{"formula": "cubic Al1 Fe2 Ge1", "sg": "Pm-3m, no. 221", "case": "neutral helium interstitial (He_i), 32-atom cell", "xc": "r2SCAN+rVV10", "D(E) averaged from about 0.4 eV below to about 0.4 eV above EF [states/eV per atom]": 0.707}
{"formula": "U2Pt2In", "sg": "P4/mbm", "case": "(100) surface, 3.8 Å film", "xc": "PBEsol", "remark": "not the ground state", "net spin moment [μB per atom]": 1.09}
{"formula": "ScIr2Ga4", "sg": "R-3m", "case": "neutral Ir-on-Ga antisite (10-fold site), 49-atom cell, from the pure elements", "xc": "LAK", "remark": "doubtful: it includes the strain energy of another functional's geometry", "E_form [eV]": 0.85}
{"formula": "orthorhombic Ge1 La3 S2", "sg": "Immm, no. 71", "xc": "r2SCAN+rVV10", "volume [Å^3/atom]": 27.2}